* hydroxylated α-cristobalite SiO<sub>2</sub>(101) (single silanols, 4.9 OH/nm²), band of the O-H stretch of OH bonded to Si (one mode per cell) at the reacting site before the step Hf-O-H* + ZrCl4 → Hf-O-ZrCl3* + HCl (earlier: HfCl4 binds at O-H and loses Cl as HCl, then H2O replaces the grafted group's Cl with OH, releasing HCl (three times)), 1.6 nm² per periodic cell: DFT (PBEsol) (remark: not checked against measurements) I<sub>IR</sub> per cell (E ⊥ surface) 6.7 km/mol